[r²SCAN] YSc4InN6 (Cm), +2.4% shear strain between [010] and [001]: total energy per atom referenced to zero strain = 3.049 meV per atom, shear component of the stress tensor = 3.348 GPa